* P42/nmc-phase ZrO₂ whose cation sites are 6.25% La and whose O sites are 1.56% vacant, the vacancies compensating the dopant, clamped to the polar phase's (111) plane at -3% biaxial strain, in its own lowest orientation, one quasi-random Zr30La2O63 cell: r²SCAN+rVV10 (remark: the tetragonal cell is distorted, and is tetragonal only on average) cell volume normalized per cation site 35.02 Å3, mean in-plane stress (tensile positive) 0.2 GPa
* wurtzite-structure AlN containing 25 at.% magnesium and 12.5 at.% tantalum relative to total cations, (0001) film at +2% biaxial strain, one quasi-random Al30Mg12Ta6N48 cell, lowest unconstrained path found for polarization reversal in 48 formula units: r²SCAN+rVV10 volume per cation site at the transition state 23.14 Å3, axial ratio c/a of the saddle-point configuration 1.511, theoretical Eg (at the transition state) 2.1 eV
* polar orthorhombic Hf₀.₅Zr₀.₅O₂ (space group 29) with cation-site Ca at 3.12% and compensating O vacancies on 1.56% of the O sublattice, clamped to the polar phase's (111) plane at -3% biaxial strain, in its own lowest orientation, one quasi-random Zr16Hf15CaO63 cell: r²SCAN+rVV10 cell volume normalized per cation site 32.59 Å3, mean in-plane stress (tensile positive) -12.5 GPa
* layered hexagonal (held flat) AlN with Sc on 20.8% of the cation sites, stress-free, one quasi-random Al38Sc10N48 cell: r²SCAN+rVV10 cell volume normalized per cation site 20.90 Å3, c/a axial ratio 1.255